Relaxed structures from a DFT study of Sr on Hf's site next to W on Hf's site in HfZrO4 (Pc)

They can include metastable forms and reference structures, such as a clean host or a free molecule. Learned potentials proposed many of the starting structures, and made any amorphous part.

A periodic cell (Hf22O96SrWZr24), relaxed in HSE06:
144
Lattice="-5.2703 -10.0914 5.0721 -5.2277 5.0457 -10.1443 5.2845 -5.0457 -10.1443" pbc="T T T"
Zr -0.15 -1.168 -17.782
O -1.493 -5.012 -16.553
O -1.359 0.349 -16.495
O -0.794 -1.979 -16.104
Hf -2.437 -6.249 -15.195
Sr 0.131 -3.802 -15.172
Hf -2.406 -1.13 -15.241
O -3.858 -5.258 -13.953
O -1.133 0.162 -13.956
O -3.79 -0.158 -13.939
O -1.319 -5 -13.836
O -1.856 -2.229 -13.464
O -4.546 -7.923 -13.417
O -1.88 -7.326 -13.435
O -4.511 -2.87 -13.414
O 0.811 -2.842 -13.068
Zr -2.794 -8.911 -12.687
Zr -5.385 -6.214 -12.674
Zr -0.13 -6.24 -12.674
Zr -2.757 -3.904 -12.692
Zr -2.754 1.186 -12.668
Zr 2.488 -3.894 -12.638
Zr -0.17 -1.214 -12.616
O -3.983 -10.294 -11.378
O -4 -5.227 -11.401
O 1.247 -5.244 -11.368
O -1.369 -4.857 -11.358
O 3.889 -4.875 -11.407
O -4.023 -0.179 -11.416
O -1.398 0.176 -11.392
O -1.498 -10.001 -11.335
O -3.335 -7.891 -10.882
O -0.718 -7.278 -10.881
O -3.321 -2.863 -10.866
O -5.949 -2.195 -10.877
O -3.312 2.181 -10.851
O -5.921 -7.183 -10.828
O -0.701 -2.17 -10.807
O 1.992 -2.916 -10.719
Hf -5.07 -8.896 -10.165
W -2.391 -11.235 -10.141
Hf 0.246 -8.881 -10.117
Hf -2.431 -6.213 -10.136
Hf 2.824 -6.211 -10.148
Hf -5.055 -3.866 -10.13
Hf 0.199 -3.876 -10.132
Hf -2.453 -1.195 -10.135
Hf -5.068 1.178 -10.142
O -3.67 -10.333 -8.971
O -1.164 -9.929 -8.909
O -3.81 -5.242 -8.866
O 1.429 -5.239 -8.859
O -6.426 -4.877 -8.864
O -1.187 -4.863 -8.856
O 4.046 -4.846 -8.901
O -3.82 -0.177 -8.925
O -6.415 0.171 -8.883
O -1.194 0.179 -8.878
O -1.949 -12.222 -8.517
O 3.348 -7.245 -8.404
O -7.153 -2.216 -8.374
O -4.531 -7.974 -8.322
O 0.712 -7.916 -8.334
O -7.156 -7.228 -8.335
O -1.903 -7.227 -8.341
O -4.533 -2.873 -8.328
O 0.687 -2.869 -8.302
O -1.929 -2.156 -8.303
O -4.509 2.171 -8.303
Zr -2.747 1.115 -7.676
Zr -0.108 -11.261 -7.61
Zr -2.743 -8.892 -7.592
Zr 2.503 -8.908 -7.586
Zr -5.389 -6.246 -7.602
Zr -0.133 -6.208 -7.595
Zr -8.008 -3.872 -7.594
Zr -2.774 -3.855 -7.58
Zr 2.474 -3.836 -7.624
Zr -5.388 -1.177 -7.569
Zr -0.138 -1.177 -7.59
O -4.017 -10.283 -6.363
O -1.404 -9.918 -6.352
O -3.861 -0.263 -6.419
O 1.178 -10.268 -6.328
O -9.274 -5.246 -6.34
O -4.021 -5.246 -6.325
O 1.243 -5.216 -6.324
O -6.647 -4.879 -6.311
O -1.382 -4.853 -6.325
O -1.347 0.288 -6.318
O -0.74 -12.309 -5.869
O -3.331 -7.913 -5.793
O 1.919 -7.903 -5.789
O -5.957 -7.252 -5.802
O -0.716 -7.236 -5.809
O -8.611 -2.871 -5.809
O 1.912 -2.831 -5.793
O -5.95 -2.213 -5.784
O -0.705 -2.15 -5.784
O -3.141 2.476 -5.815
O -3.315 -2.895 -5.744
Hf 0.178 -13.976 -5.097
Hf -2.443 -11.27 -5.063
Hf -5.069 -8.931 -5.085
Hf 0.179 -8.906 -5.07
Hf -2.435 -6.215 -5.069
Hf 0.189 -3.846 -5.062
Hf -2.453 -1.148 -5.07
Hf -7.687 -6.238 -5.049
Hf -5.067 -3.88 -5.046
O -3.838 -10.275 -3.82
O -1.214 -9.9 -3.814
O -3.817 -5.257 -3.792
O -9.078 -5.217 -3.822
O -6.432 -4.898 -3.755
O -1.187 -4.873 -3.809
O -1.19 0.194 -3.801
O -3.758 -0.264 -3.696
O -4.556 -7.928 -3.271
O -7.142 -7.251 -3.26
O -1.92 -7.23 -3.274
O 0.724 -2.856 -3.266
O -1.892 -2.203 -3.262
O -1.921 -12.23 -3.239
O -4.553 -2.898 -3.245
Zr -2.778 -8.914 -2.541
Zr -5.381 -6.258 -2.53
Zr -0.148 -6.23 -2.536
Zr -2.78 -3.86 -2.539
Zr -0.158 -1.186 -2.537
O -4.019 -10.266 -1.265
O -1.405 -9.886 -1.258
O -4.072 -5.2 -1.256
O -1.419 -4.865 -1.262
O -3.384 -7.867 -0.758
O -3.344 -2.851 -0.726
O -0.712 -2.183 -0.726
O -5.955 -7.11 -0.592
Hf -2.449 -11.26 0.003
Hf -5.069 -8.916 0.016
Hf -2.441 -6.224 0.009
O -3.832 -10.249 1.254
O -3.811 -5.224 1.279
O -4.574 -7.914 1.823

A periodic cell (Hf22O96SrWZr24, charge -1, net moment 1 μB), relaxed in HSE06:
144
Lattice="-5.2703 -10.0914 5.0721 -5.2277 5.0457 -10.1443 5.2845 -5.0457 -10.1443" pbc="T T T"
Zr -0.129 -1.172 -17.771
O -1.492 -5.006 -16.553
O -1.365 0.345 -16.49
O -0.812 -1.987 -16.109
Hf -2.432 -6.247 -15.191
Sr 0.154 -3.788 -15.171
Hf -2.411 -1.13 -15.244
O -3.849 -5.252 -13.952
O -1.164 0.179 -13.957
O -3.804 -0.166 -13.941
O -1.311 -4.995 -13.838
O -1.848 -2.22 -13.465
O -4.539 -7.921 -13.414
O -1.881 -7.322 -13.425
O -4.508 -2.871 -13.409
O 0.799 -2.859 -13.041
Zr -2.773 -8.927 -12.666
Zr -5.375 -6.223 -12.665
Zr -0.128 -6.236 -12.671
Zr -2.746 -3.895 -12.691
Zr -2.753 1.183 -12.678
Zr 2.49 -3.891 -12.63
Zr -0.144 -1.188 -12.634
O -3.997 -10.273 -11.385
O -1.442 -9.994 -11.369
O -3.994 -5.223 -11.4
O 1.248 -5.245 -11.363
O -1.367 -4.853 -11.357
O 3.889 -4.876 -11.402
O -4.012 -0.183 -11.419
O -1.389 0.186 -11.396
O -3.325 -7.89 -10.869
O -0.71 -7.266 -10.87
O -3.313 -2.857 -10.861
O -5.943 -2.191 -10.875
O -3.315 2.188 -10.876
O -5.915 -7.186 -10.822
O -0.69 -2.158 -10.799
O 2.003 -2.919 -10.705
Hf -5.057 -8.917 -10.156
W -2.377 -11.274 -10.134
Hf 0.223 -8.905 -10.13
Hf -2.426 -6.214 -10.13
Hf 2.822 -6.221 -10.144
Hf -5.048 -3.862 -10.131
Hf 0.201 -3.865 -10.133
Hf -2.441 -1.181 -10.131
Hf -5.061 1.176 -10.149
O -3.758 -10.341 -8.91
O -1.188 -9.897 -8.888
O -3.806 -5.232 -8.868
O 1.433 -5.241 -8.857
O -6.425 -4.87 -8.869
O -1.181 -4.862 -8.856
O 4.058 -4.855 -8.895
O -3.819 -0.166 -8.918
O -6.421 0.173 -8.89
O -1.187 0.178 -8.873
O -1.953 -12.219 -8.476
O 3.341 -7.247 -8.401
O -7.156 -2.209 -8.37
O -4.523 2.184 -8.357
O -4.536 -7.956 -8.321
O 0.705 -7.921 -8.339
O -7.162 -7.218 -8.331
O -1.914 -7.22 -8.326
O -4.535 -2.87 -8.323
O 0.69 -2.872 -8.295
O -1.927 -2.16 -8.304
Zr -0.124 -11.255 -7.609
Zr -2.764 -8.919 -7.612
Zr 2.496 -8.907 -7.59
Zr -5.389 -6.239 -7.607
Zr -0.137 -6.22 -7.599
Zr -8.014 -3.865 -7.6
Zr -2.77 -3.854 -7.581
Zr 2.477 -3.842 -7.623
Zr -5.386 -1.167 -7.571
Zr -0.14 -1.174 -7.59
Zr -2.756 1.157 -7.64
O -3.867 -0.279 -6.414
O -4.016 -10.282 -6.33
O 1.176 -10.269 -6.329
O -1.408 -9.914 -6.342
O -9.279 -5.24 -6.339
O -4.022 -5.244 -6.327
O 1.239 -5.218 -6.327
O -6.648 -4.871 -6.322
O -1.386 -4.858 -6.327
O -1.343 0.257 -6.32
O -3.192 2.454 -5.955
O -0.731 -12.302 -5.853
O -3.33 -7.913 -5.787
O 1.911 -7.904 -5.792
O -5.951 -7.245 -5.81
O -0.709 -7.231 -5.796
O -8.605 -2.868 -5.808
O 1.915 -2.837 -5.787
O -5.946 -2.209 -5.78
O -0.707 -2.161 -5.786
O -3.311 -2.9 -5.741
Hf 0.184 -13.973 -5.086
Hf -2.44 -11.267 -5.053
Hf -5.069 -8.92 -5.07
Hf 0.178 -8.91 -5.068
Hf -7.686 -6.235 -5.064
Hf -2.438 -6.222 -5.072
Hf -5.066 -3.879 -5.05
Hf 0.185 -3.852 -5.067
Hf -2.453 -1.149 -5.072
O -3.831 -10.277 -3.804
O -1.208 -9.904 -3.806
O -3.816 -5.255 -3.795
O -9.063 -5.213 -3.822
O -6.43 -4.893 -3.776
O -1.191 -4.872 -3.811
O -1.187 0.191 -3.8
O -3.753 -0.267 -3.691
O -4.548 -7.93 -3.256
O -7.128 -7.255 -3.307
O -1.916 -7.23 -3.27
O 0.72 -2.859 -3.272
O -1.892 -2.205 -3.263
O -1.917 -12.234 -3.229
O -4.554 -2.9 -3.242
Zr -2.775 -8.914 -2.533
Zr -5.392 -6.245 -2.53
Zr -0.147 -6.228 -2.54
Zr -2.779 -3.861 -2.539
Zr -0.158 -1.187 -2.536
O -4.015 -10.273 -1.26
O -1.398 -9.887 -1.256
O -4.049 -5.217 -1.257
O -1.412 -4.868 -1.268
O -3.365 -7.884 -0.739
O -3.351 -2.859 -0.726
O -0.72 -2.19 -0.737
O -5.955 -7.156 -0.631
Hf -2.442 -11.263 0.003
Hf -5.072 -8.921 0.011
Hf -2.441 -6.222 0.007
O -3.828 -10.254 1.259
O -3.826 -5.229 1.274
O -4.581 -7.911 1.823

A periodic cell (Hf22O96SrWZr24, charge -2, net moment 2 μB), relaxed in HSE06:
144
Lattice="-5.2703 -10.0914 5.0721 -5.2277 5.0457 -10.1443 5.2845 -5.0457 -10.1443" pbc="T T T"
Zr -0.156 -1.18 -17.767
O -1.502 -5.014 -16.556
O -1.397 0.316 -16.457
O -0.851 -1.995 -16.116
Hf -2.437 -6.249 -15.189
Sr 0.13 -3.802 -15.178
W -2.396 -1.094 -15.226
O -1.219 0.196 -13.973
O -3.844 -5.247 -13.947
O -3.819 -0.208 -13.947
O -1.317 -5 -13.826
O -1.857 -2.209 -13.562
O -4.537 -7.915 -13.411
O -1.882 -7.32 -13.419
O -4.517 -2.888 -13.382
O 0.79 -2.839 -13.064
Zr -2.762 -8.935 -12.673
Zr -5.376 -6.219 -12.673
Zr -0.124 -6.236 -12.662
Zr -2.745 -3.887 -12.696
Zr -0.143 -1.169 -12.653
Zr -2.768 1.179 -12.693
Zr 2.496 -3.873 -12.64
O -4.035 -10.242 -11.419
O -1.372 -9.903 -11.408
O -3.988 -5.222 -11.403
O 1.238 -5.24 -11.354
O 3.892 -4.866 -11.402
O -1.373 -4.841 -11.355
O -4.012 -0.177 -11.423
O -1.392 0.191 -11.409
O -3.319 -7.893 -10.854
O -3.309 -2.846 -10.87
O -5.932 -2.181 -10.866
O -3.32 2.191 -10.886
O -5.92 -7.189 -10.833
O -0.695 -7.237 -10.843
O -0.703 -2.164 -10.834
O 1.998 -2.915 -10.703
Hf -5.062 -8.909 -10.154
Hf 2.815 -6.219 -10.155
Hf -2.412 -11.262 -10.149
Hf 0.211 -8.921 -10.141
Hf -2.42 -6.215 -10.126
Hf -5.041 -3.857 -10.137
Hf 0.196 -3.861 -10.133
Hf -2.44 -1.165 -10.128
Hf -5.062 1.18 -10.147
O -3.83 -10.288 -8.885
O -1.177 -9.892 -8.867
O -3.803 -5.224 -8.87
O 1.434 -5.24 -8.852
O -6.423 -4.867 -8.881
O -1.176 -4.865 -8.852
O 4.052 -4.847 -8.882
O -3.824 -0.161 -8.918
O -6.425 0.177 -8.89
O -1.176 0.169 -8.88
O 3.335 -7.253 -8.43
O -7.15 -2.211 -8.368
O -4.536 2.191 -8.362
O -1.897 -12.275 -8.348
O -4.548 -7.933 -8.322
O 0.702 -7.915 -8.339
O -7.17 -7.214 -8.334
O -1.921 -7.217 -8.312
O -4.53 -2.873 -8.323
O 0.687 -2.877 -8.294
O -1.922 -2.169 -8.32
Zr -0.144 -11.269 -7.599
Zr -2.772 -8.919 -7.603
Zr 2.486 -8.886 -7.574
Zr -5.394 -6.231 -7.61
Zr -0.127 -6.229 -7.595
Zr -8.017 -3.866 -7.61
Zr -2.764 -3.854 -7.58
Zr 2.47 -3.849 -7.614
Zr -5.39 -1.169 -7.579
Zr -0.142 -1.171 -7.587
Zr -2.774 1.179 -7.596
O -3.878 -0.332 -6.417
O -4.026 -10.284 -6.321
O 1.174 -10.242 -6.317
O -1.418 -9.909 -6.331
O -9.279 -5.238 -6.346
O -4.02 -5.249 -6.33
O 1.26 -5.235 -6.309
O -6.649 -4.871 -6.336
O -1.377 -4.861 -6.327
O -1.339 0.224 -6.326
O -3.21 2.294 -5.934
O -0.702 -12.277 -5.786
O -3.332 -7.913 -5.784
O 1.905 -7.852 -5.782
O -5.951 -7.244 -5.813
O -0.717 -7.228 -5.79
O -8.602 -2.868 -5.811
O 1.907 -2.834 -5.787
O -5.949 -2.212 -5.775
O -0.711 -2.181 -5.792
O -3.302 -2.918 -5.733
Hf 0.188 -13.973 -5.077
Hf -5.072 -8.917 -5.063
Hf 0.185 -8.893 -5.061
Hf -7.688 -6.234 -5.072
Hf -2.441 -6.219 -5.073
Hf -5.067 -3.879 -5.054
Hf 0.188 -3.865 -5.07
Hf -2.456 -1.152 -5.071
Hf -2.438 -11.267 -5.049
O -3.827 -10.278 -3.799
O -1.207 -9.899 -3.803
O -3.817 -5.252 -3.797
O -9.063 -5.212 -3.835
O -6.437 -4.898 -3.808
O -1.196 -4.87 -3.811
O -1.178 0.175 -3.809
O -3.76 -0.272 -3.691
O -4.538 -7.926 -3.262
O -7.133 -7.249 -3.311
O -1.915 -7.227 -3.27
O 0.712 -2.876 -3.275
O -1.894 -2.206 -3.258
O -1.927 -12.232 -3.212
O -4.561 -2.905 -3.24
Zr -2.772 -8.912 -2.531
Zr -5.398 -6.238 -2.529
Zr -0.148 -6.229 -2.539
Zr -2.78 -3.864 -2.539
Zr -0.157 -1.186 -2.54
O -4.014 -10.273 -1.261
O -1.39 -9.887 -1.259
O -4.023 -5.232 -1.254
O -1.406 -4.863 -1.268
O -3.324 -7.905 -0.724
O -5.905 -7.191 -0.694
O -3.358 -2.855 -0.738
O -0.723 -2.184 -0.742
Hf -2.444 -11.259 -0.003
Hf -5.074 -8.908 0.003
Hf -2.443 -6.216 0.013
O -3.824 -10.267 1.259
O -3.828 -5.224 1.281
O -4.558 -7.913 1.819

A periodic cell (Hf22O96SrWZr24), relaxed in DD-r2SCAN (20.5% exact exchange):
144
Lattice="-5.2573 -10.0683 5.0593 -5.2122 5.0342 -10.1186 5.2723 -5.0342 -10.1186" pbc="T T T"
Zr -0.145 -1.163 -17.737
O -1.48 -4.999 -16.513
O -1.338 0.355 -16.459
O -0.775 -1.959 -16.044
Hf -2.427 -6.231 -15.159
Hf -2.397 -1.125 -15.204
Sr 0.137 -3.795 -15.138
O -3.85 -5.253 -13.922
O -3.786 -0.167 -13.908
O -1.139 0.173 -13.924
O -1.317 -4.982 -13.808
O -4.538 -7.918 -13.37
O -1.88 -7.297 -13.391
O -4.503 -2.875 -13.371
O -1.854 -2.211 -13.421
O 0.796 -2.855 -13.016
Zr -2.777 -8.892 -12.655
Zr -2.745 -3.894 -12.661
Zr -5.365 -6.2 -12.64
Zr -0.124 -6.221 -12.644
Zr 2.49 -3.885 -12.606
Zr -0.16 -1.207 -12.59
Zr -2.741 1.18 -12.638
O -3.978 -5.219 -11.372
O 3.89 -4.863 -11.379
O -3.999 -0.183 -11.387
O -1.381 0.179 -11.366
O -3.948 -10.282 -11.341
O -1.478 -9.975 -11.308
O 1.255 -5.238 -11.339
O -1.355 -4.844 -11.332
O -3.318 -7.881 -10.839
O -0.711 -7.258 -10.843
O -5.896 -7.161 -10.782
O -3.305 -2.86 -10.826
O -5.927 -2.186 -10.838
O -0.691 -2.158 -10.767
O -3.296 2.17 -10.808
O 1.996 -2.915 -10.677
W -2.389 -11.205 -10.12
Hf -5.053 -8.877 -10.138
Hf 0.244 -8.866 -10.095
Hf -2.421 -6.196 -10.112
Hf 2.818 -6.197 -10.123
Hf -5.039 -3.86 -10.104
Hf 0.201 -3.867 -10.111
Hf -2.443 -1.189 -10.111
Hf -5.052 1.172 -10.117
O -3.676 -10.323 -8.943
O -1.175 -9.9 -8.891
O 4.031 -4.828 -8.883
O -3.817 -0.185 -8.904
O -6.407 0.18 -8.866
O -1.195 0.185 -8.861
O -3.804 -5.237 -8.848
O 1.42 -5.236 -8.842
O -6.414 -4.858 -8.844
O -1.188 -4.845 -8.839
O -1.952 -12.186 -8.482
O 3.332 -7.214 -8.366
O -4.526 -7.968 -8.289
O 0.701 -7.912 -8.304
O -7.144 -7.199 -8.301
O -1.904 -7.2 -8.309
O -4.526 -2.878 -8.296
O 0.68 -2.874 -8.271
O -7.14 -2.2 -8.346
O -1.929 -2.141 -8.273
O -4.505 2.155 -8.27
Zr -2.738 1.113 -7.655
Zr -0.11 -11.237 -7.594
Zr -2.734 -8.874 -7.572
Zr 2.497 -8.892 -7.57
Zr -5.371 -6.229 -7.584
Zr -0.13 -6.193 -7.578
Zr -7.983 -3.864 -7.574
Zr -2.762 -3.848 -7.563
Zr 2.471 -3.829 -7.609
Zr -5.372 -1.173 -7.553
Zr -0.134 -1.173 -7.572
O -3.842 -0.269 -6.402
O -3.995 -10.265 -6.343
O 1.183 -10.25 -6.313
O -1.39 -9.893 -6.335
O -9.238 -5.239 -6.321
O -3.999 -5.238 -6.309
O 1.251 -5.207 -6.311
O -6.618 -4.865 -6.295
O -1.367 -4.839 -6.31
O -1.333 0.29 -6.304
O -0.732 -12.278 -5.841
O -3.316 -7.9 -5.765
O 1.923 -7.889 -5.763
O -5.935 -7.231 -5.773
O -0.708 -7.216 -5.782
O -8.582 -2.87 -5.78
O 1.915 -2.83 -5.765
O -5.929 -2.205 -5.758
O -0.696 -2.142 -5.758
O -3.125 2.458 -5.789
O -3.299 -2.895 -5.715
Hf 0.18 -13.946 -5.083
Hf -5.055 -8.913 -5.072
Hf 0.182 -8.89 -5.059
Hf -2.427 -6.199 -5.057
Hf 0.19 -3.841 -5.051
Hf -2.443 -1.146 -5.057
Hf -2.434 -11.242 -5.049
Hf -7.666 -6.222 -5.037
Hf -5.051 -3.873 -5.034
O -3.833 -10.259 -3.811
O -1.215 -9.871 -3.808
O -3.813 -5.254 -3.786
O -9.058 -5.213 -3.811
O -1.19 -4.855 -3.804
O -1.19 0.198 -3.795
O -6.42 -4.878 -3.749
O -3.749 -0.27 -3.691
O -4.551 -7.922 -3.251
O -1.921 -7.202 -3.255
O -1.922 -12.191 -3.218
O -7.13 -7.223 -3.24
O -4.546 -2.902 -3.227
O 0.716 -2.862 -3.247
O -1.891 -2.189 -3.242
Zr -2.768 -8.895 -2.534
Zr -5.364 -6.242 -2.524
Zr -0.145 -6.215 -2.532
Zr -2.77 -3.853 -2.535
Zr -0.153 -1.182 -2.53
O -3.999 -10.247 -1.26
O -1.392 -9.86 -1.254
O -4.051 -5.193 -1.253
O -1.404 -4.851 -1.261
O -3.373 -7.852 -0.744
O -3.33 -2.852 -0.709
O -0.705 -2.175 -0.708
O -5.939 -7.089 -0.572
Hf -2.442 -11.232 0.003
Hf -5.055 -8.898 0.017
Hf -2.435 -6.207 0.006
O -3.828 -10.234 1.25
O -3.813 -5.223 1.27
O -4.57 -7.909 1.831

A periodic cell (Hf22O96SrWZr24, charge -1, net moment 1 μB), relaxed in DD-r2SCAN (20.5% exact exchange):
144
Lattice="-5.2573 -10.0683 5.0593 -5.2122 5.0342 -10.1186 5.2723 -5.0342 -10.1186" pbc="T T T"
Zr -0.124 -1.167 -17.726
O -1.48 -4.993 -16.512
O -1.35 0.35 -16.453
O -0.799 -1.972 -16.054
Hf -2.423 -6.23 -15.154
Hf -2.404 -1.125 -15.207
Sr 0.157 -3.781 -15.135
O -3.843 -5.248 -13.92
O -3.799 -0.174 -13.91
O -1.168 0.187 -13.926
O -1.311 -4.979 -13.808
O -4.533 -7.915 -13.369
O -1.882 -7.294 -13.38
O -4.502 -2.876 -13.366
O -1.848 -2.206 -13.423
O 0.785 -2.87 -12.991
Zr -2.736 -3.887 -12.66
Zr -2.761 -8.909 -12.635
Zr -5.358 -6.208 -12.632
Zr -0.124 -6.22 -12.641
Zr 2.49 -3.884 -12.598
Zr -0.14 -1.185 -12.605
Zr -2.743 1.178 -12.648
O -3.975 -10.254 -11.355
O -3.973 -5.216 -11.371
O 3.89 -4.864 -11.374
O -3.99 -0.188 -11.39
O -1.374 0.188 -11.369
O -1.427 -9.968 -11.34
O 1.255 -5.239 -11.334
O -1.354 -4.839 -11.331
O -3.311 -7.877 -10.827
O -5.893 -7.166 -10.779
O -0.703 -7.246 -10.831
O -3.299 -2.855 -10.821
O -5.923 -2.183 -10.836
O -0.684 -2.148 -10.757
O -3.301 2.177 -10.836
O 2.004 -2.918 -10.663
W -2.372 -11.245 -10.108
Hf -5.042 -8.899 -10.13
Hf 0.222 -8.889 -10.107
Hf -2.418 -6.199 -10.106
Hf 2.816 -6.206 -10.12
Hf -5.034 -3.856 -10.106
Hf 0.202 -3.859 -10.111
Hf -2.434 -1.176 -10.106
Hf -5.046 1.17 -10.125
O -3.757 -10.327 -8.887
O -1.192 -9.87 -8.868
O -6.415 -4.852 -8.85
O 4.042 -4.838 -8.877
O -3.817 -0.176 -8.898
O -6.414 0.181 -8.872
O -1.19 0.184 -8.856
O -3.803 -5.228 -8.849
O 1.422 -5.238 -8.84
O -1.185 -4.844 -8.838
O -1.955 -12.185 -8.441
O 3.324 -7.217 -8.367
O -4.531 -7.951 -8.288
O 0.695 -7.916 -8.309
O -7.15 -7.191 -8.299
O -1.916 -7.194 -8.294
O -4.529 -2.875 -8.292
O 0.68 -2.877 -8.266
O -7.143 -2.194 -8.341
O -1.929 -2.144 -8.273
O -4.519 2.167 -8.327
Zr -0.123 -11.231 -7.591
Zr -2.755 -8.9 -7.591
Zr 2.49 -8.889 -7.574
Zr -5.372 -6.224 -7.589
Zr -0.135 -6.205 -7.582
Zr -7.99 -3.859 -7.581
Zr -2.76 -3.847 -7.564
Zr 2.472 -3.836 -7.608
Zr -5.371 -1.164 -7.555
Zr -0.138 -1.17 -7.573
Zr -2.75 1.153 -7.621
O -3.85 -0.284 -6.397
O -3.996 -10.264 -6.313
O 1.181 -10.251 -6.313
O -1.395 -9.889 -6.325
O -9.244 -5.234 -6.322
O -4.002 -5.237 -6.312
O 1.244 -5.21 -6.314
O -6.621 -4.857 -6.306
O -1.373 -4.844 -6.312
O -1.331 0.259 -6.306
O -3.183 2.443 -5.932
O -0.725 -12.272 -5.825
O -3.317 -7.901 -5.759
O 1.912 -7.89 -5.766
O -5.931 -7.225 -5.783
O -0.703 -7.212 -5.77
O -8.578 -2.867 -5.782
O 1.914 -2.836 -5.76
O -5.927 -2.201 -5.754
O -0.699 -2.154 -5.76
O -3.297 -2.899 -5.713
Hf 0.185 -13.944 -5.073
Hf -5.056 -8.904 -5.058
Hf 0.179 -8.894 -5.057
Hf -7.665 -6.219 -5.053
Hf -2.432 -6.206 -5.061
Hf 0.185 -3.846 -5.056
Hf -2.444 -1.147 -5.059
Hf -2.433 -11.24 -5.04
Hf -5.052 -3.873 -5.039
O -3.828 -10.261 -3.798
O -1.211 -9.875 -3.8
O -3.814 -5.252 -3.789
O -9.045 -5.21 -3.814
O -6.42 -4.875 -3.77
O -1.195 -4.855 -3.806
O -1.189 0.195 -3.794
O -3.747 -0.274 -3.687
O -7.117 -7.228 -3.29
O -1.919 -7.203 -3.252
O 0.711 -2.866 -3.254
O -1.92 -12.195 -3.209
O -4.544 -7.925 -3.238
O -4.549 -2.905 -3.224
O -1.893 -2.191 -3.244
Zr -2.766 -8.896 -2.527
Zr -5.377 -6.231 -2.525
Zr -0.145 -6.213 -2.535
Zr -2.771 -3.855 -2.534
Zr -0.154 -1.184 -2.53
O -3.997 -10.255 -1.257
O -1.387 -9.862 -1.253
O -4.03 -5.21 -1.254
O -1.399 -4.854 -1.266
O -3.354 -7.87 -0.726
O -3.338 -2.859 -0.711
O -0.715 -2.182 -0.722
O -5.937 -7.135 -0.614
Hf -2.437 -11.237 0.002
Hf -5.06 -8.903 0.011
Hf -2.436 -6.206 0.004
O -3.826 -10.24 1.253
O -3.825 -5.227 1.267
O -4.577 -7.907 1.829
